According to r²SCAN, LaGaAsBi (space group C2221) (on the lattice of LaGaSbBi) (remark: doubtful) has a mean density of states in a window of roughly ±0.2 eV centred on E<sub>F</sub> of 0.051 states/eV per atom.
At the LDA level, RhAs (space group P63/mmc) shows a mean density of states in a window of roughly ±0.2 eV centred on E<sub>F</sub> of 0.573 states/eV per atom and a mean Fermi speed of 5.988 10⁵ m/s.
At the PBEsol level, V2CrFe (space group Fm-3m) (+1.5% shear strain between [110] and [001]) shows a mean density of states in a window of roughly ±0.2 eV centred on E<sub>F</sub> of 0.501 states/eV per atom, a mean Fermi speed of 2.766 10⁵ m/s, a strain-induced change in total energy of 0.654 meV per atom and a stress in shear of 1.213 GPa.
At the PBEsol level, InSc<sub>2</sub>S (space group R-3m) shows a mean density of states in a window of roughly ±0.2 eV centred on E<sub>F</sub> of 0.495 states/eV per atom, a mean Fermi speed of 4.022 10⁵ m/s, a modulus of rigidity (Hill average) of 45.40 GPa, an isotropic Young's modulus in the Voigt–Reuss–Hill (VRH) scheme of 115.0 GPa, a C<sub>11</sub> of 141.6 GPa and a C<sub>12</sub> of 36.17 GPa.
According to HSE06, Ag5Al2 (space group I4/mmm) has a mean density of states in a window of roughly ±0.2 eV centred on E<sub>F</sub> of 0.208 states/eV per atom.
At the PBEsol level, Ir5Ni (space group Amm2) (at 2 GPa) shows a mean density of states in a window of roughly ±0.2 eV centred on E<sub>F</sub> of 1.326 states/eV per atom.
At the r²SCAN+SOC level, Ga<sub>2</sub>TiZr<sub>5</sub>C<sub>2</sub> (space group Amm2) shows a mean density of states in a window of roughly ±0.2 eV centred on E<sub>F</sub> of 0.665 states/eV per atom.
According to PBEsol, Pt<sub>6</sub>MnCr (space group P4/mmm) (-2% biaxial strain in the (110) plane) has a mean density of states in a window of roughly ±0.2 eV centred on E<sub>F</sub> of 1.063 states/eV per atom, a spin polarisation in the vicinity of the Fermi level of 50.42 %, a largest local spin magnetic moment μ<sub>spin</sub> of 3.673 Bohr magnetons and a mean in-plane stress σ<sub>∥</sub> (positive = tensile) of -8.306 GPa.
At the r²SCAN level, AgTmSe<sub>2</sub> (space group P-42<sub>1</sub>m) shows a mean density of states in a window of roughly ±0.2 eV centred on E<sub>F</sub> of 0.590 states/eV per atom, a spin polarisation in the vicinity of the Fermi level of -75.06 % and a largest local spin magnetic moment μ<sub>spin</sub> of 1.701 Bohr magnetons.
According to rSCAN, trigonal BaSi2 (space group P-3m1) (+1.6% uniaxial strain along [11-20]) has a mean density of states in a window of roughly ±0.2 eV centred on E<sub>F</sub> of 0.290 states/eV per atom and a mean Fermi speed of 5.797 10⁵ m/s.
According to optB88-vdW, O (space group I4/mmm) (at 6 GPa) has a mean density of states in a window of roughly ±0.2 eV centred on E<sub>F</sub> of 0.378 states/eV per atom and a mean Fermi speed of 5.655 10⁵ m/s.
At the r²SCAN level, NiCoCeAs<sub>2</sub> (space group P4/nmm) (-1.2% uniaxial strain along [110]) shows a mean density of states in a window of roughly ±0.2 eV centred on E<sub>F</sub> of 0.649 states/eV per atom, a strain-induced change in total energy of 1.058 meV per atom and a stress along the uniaxial loading direction (positive for tension) of -1.678 GPa.